C15 ZrFe2 (space group Fd-3m), neutral Fe vacancy, 24-atom cell, Zr-rich | PBEsol | energy of formation: 2.36 eV
orthorhombic WMoGe₂Si₂ (space group Amm2, #38), (010) surface plane, 9.3 Å film | PBE | density of states within about 0.2 eV of the Fermi energy: 0.511 states/eV per atom
rhombohedral Li₂TaSbO₆ (space group R3, #146), V_Sb× center, 40-atom cell | LDA | net spin magnetisation per cell: 4.999 Bohr magnetons | largest single-site spin moment (m_max): 0.585 Bohr magnetons
cubic Pt (space group Fm3̄m, #225), (001) surface plane, 15.9 Å film | r2SCAN | density of states within about 0.2 eV of the Fermi energy: 1.871 states/eV per atom
tetragonal Mg₄Sb₂O (space group I4/mmm, #139), (001) surface plane, 14.4 Å film | HSEsol | IP: 4.61 eV
tetragonal Fe₁₂Pt₂SiGe (space group I4/mmm, #139) | LDA | calculated band-gap energy: 0.00 eV
rhombohedral Zn₂AsBr (space group R3m, #160), atomically thin sheet, 1 layer | optB88-vdW (remark: doubtful: it includes the strain energy of another functional's geometry) | enthalpy of formation: -0.34 eV atom⁻¹
Fe2P2S3Se3 (space group Cm), sheet, 2 layers | rVV10 | mean nearest-neighbour distance: 2.207 Å | thickness between the outermost atoms: 9.975 Å | average spacing between adjacent layers: 6.546 Å
orthorhombic MnCoP (space group Pnma, #62), (010) surface plane, 5.1 Å film | PET-OMat-S (machine-learned potential) | surface energy: 2.08 J m⁻²
tetragonal VMnP (space group P4/nmm, #129) | WC | density of states within about 0.2 eV of the Fermi energy: 0.790 states/eV per atom | spin polarisation in the vicinity of the Fermi level: -28.71 % | largest single-site spin moment (m_max): 1.414 Bohr magnetons
monoclinic CGe₄Si₇ (space group Cm, #8) | r2SCAN | lattice constant a: 14.05 Å | unit cell dimension b: 3.750 Å | unit-cell parameter c: 9.039 Å
β-NaFeO2-type MgSiN₂, (010) surface plane, 9.7 Å film | rev-vdW-DF2 | IP: 5.74 eV
tetragonal Ba₂LaCu₂TaO₈ (space group P4/mmm, #123), V_Ba× center, 28-atom cell | PBE | density of states within about 0.4 eV of the Fermi energy: 0.417 states/eV per atom
monoclinic SnGeS₂Se₂ (space group Cm, #8), atomically thin sheet, 2 layers | revPBE+D3(BJ) | cleavage energy: 0.64 J m⁻²
rhombohedral NaAlSSe (space group R3m, #160), (112̄0) surface plane, 16.2 Å film | r2SCAN | electron affinity: 2.68 eV
CuBiS2 (space group Pnma), (010) surface, 5.8 Å film | PBEsol | electron affinity: 4.26 eV
monoclinic GeSi₁₅ (space group Cm, #8), V_Si× center (site 7 of 15), 48-atom cell, Si-rich | PBE (remark: doubtful: it includes the strain energy of another functional's geometry) | energy of formation: 2.72 eV
Hf3C2N (space group I4/mmm) | PBEsol (remark: without LO-TO splitting) | ω_max(Γ): 630 cm^-1
Zn2SiO4 (space group Pbam), (010) surface, 9.4 Å film | PBE | electron affinity: 3.64 eV
rhombohedral InAl₃O₆ (space group R3, #146), In_Al× center (site 2 of 3), 40-atom cell, from the pure elements | PBE+rVV10L (remark: doubtful: it includes the strain energy of another functional's geometry) | energy of formation: 4.48 eV
monoclinic Sc₂TaNbO₈ (space group P2, #3) | r2SCAN | electron effective mass m*: 2.00 m_e
tetragonal Ru₃Ga (space group I4/mmm, #139), (100) surface plane, 7.4 Å film | WC | density of states within about 0.2 eV of the Fermi energy: 1.431 states/eV per atom
orthorhombic Hf₂Al₃ (space group Fdd2, #43), V_Al× center (11-fold site), 30-atom cell | r2SCAN | average nearest-neighbor outward relaxation at the defect site: -0.036 Å | largest atomic shift in the host crystal: 0.260 Å
wurtzite AlP, (101̄0) surface plane, 10.0 Å film | HSE06@PBE | IP: 6.19 eV
orthorhombic Si₂CGe (space group Pmm2, #25), N_C center, 1 in 8 | r2SCAN | energy of substitution: 0.23 eV
lacunar spinel GaTa₄Se₈, (001) surface plane, 15.5 Å film | r²SCAN+rVV10 (remark: doubtful: it includes the strain energy of another functional's geometry) | surface energy: 0.49 J m⁻²
cubic CsTiF₃ (space group Pm3̄m, #221), V_Cs× center, 40-atom cell, from the pure elements | PBEsol | energy of formation: 0.44 eV
rhombohedral Hf₂Zr₂C₃N (space group R3̄m, #166), Nᵢ× center, 32-atom cell | PBEsol | density of states within about 0.4 eV of the Fermi energy: 0.167 states/eV per atom
monoclinic SnSiO₄ (space group P2, #3), N_O center (site 5 of 6), 8.33% N | RPBE | calculated largest gap near E_F: 1.565 eV | calculated energy gap between occupied and unoccupied states: 0.734 eV
trigonal In₂NAs (space group P3m1, #156), C_N center, 1 in 9 | PBEsol | energy of substitution: 1.53 eV
hexagonal HfTiN₂ (space group P6̄m2, #187) | LDA | lattice constant a: 3.008 Å | unit-cell parameter c: 5.189 Å | mass density: 10.39 g/cc | mean nearest-neighbour distance: 2.152 Å | shortest interatomic contact: 2.137 Å
Sn8Se5S3 (space group Cm) | LDA (remark: doubtful: it includes the strain energy of another functional's geometry) | alloy formation enthalpy from the Pnma parent compounds SnS and SnSe: 8.054 meV per atom